CoCrFePb (F-43m, No. 216) by PET-OMat-S (machine-learned potential) => formation enthalpy 0.52 eV per atom
O₆Pd₂PtRh₃ (C2/m, No. 12) by MACE-MPA-0 (machine-learned potential) => formation enthalpy -0.61 eV per atom